Simulation summary

DFT (r2SCAN) gives a (100)-oriented GaTaF$_{6}$ surface (space group Fm$\bar{3}$m) (F-terminated, with GaTaF$_{4}$ beneath) a theoretical surface band gap of 4.11 eV.
DFT (r2SCAN) predicts that a (114)-oriented alpha-MgPd$_{3}$ surface (MgPd$_{3}$-terminated, with MgPd$_{3}$ beneath) has a workfunction of 4.59 eV.
hybrid DFT (HSE06) predicts that the H–Y complex ($\mathrm{H_{i}}$–$\mathrm{Y_{Zr}}$) in HfZrO$_{4}$ (HZO) (space group Pc) (an ordered alloy) has a metastable (0/-) charge transition level above the VBM of 5.43 eV, a metastable (0/-) charge transition level below the CBM of 0.15 eV, a metastable (-/2-) charge transition level above the VBM of 2.63 eV and a metastable (-/2-) charge transition level below the CBM of 2.95 eV.
DFT (r2SCAN) predicts that a (100)-oriented Heusler Co$_{2}$TaGa surface (terminated by 2 Co, with TaGa beneath and, on the other side, TaGa-terminated, with 2 Co beneath) has an average surface energy of 3.01 J m⁻² and an average tensile surface stress (τ$_{11}$ + τ$_{22}$)/2 of 4.1 N/m.
DFT (r2SCAN) predicts that a random alloy of Cu1.25P0.75O (space group Pn-3m) (remark: The cell didn't keep the structure that is given, since its atoms moved up to 3.6 Å from their sites and it was strained by 7%, so its values are those of a distorted form) has a V/N of 14.4 Å3/atom.
r2SCAN+rVV10 gives a (110)-oriented NaCl-type barium selenide surface (BaSe-terminated, with BaSe beneath) a surface energy per unit area of 0.79 J m⁻².
r2SCAN with HSE06 band edges gives an Er atom occupying an Y lattice site ($\mathrm{Er_{Y}}$) in Y$_{3}$ScO$_{6}$ (space group Cmc2$_{1}$) (site 8b at 0.2 0.39 0.05, in the growth that favours it most) a defect formation energy at the valence band maximum (q = 0) of 0.11 eV.
hybrid DFT (HSE06) gives an O atom occupying a Sb lattice site ($\mathrm{O_{Sb}}$) in InGa$_{2}$Sb$_{3}$ (space group Cc) (site 4a at 0.37 0.41 0.11) a (+/-) charge transition level above the VBM of 0.36 eV and a (+/-) charge transition level below the CBM of 0.28 eV.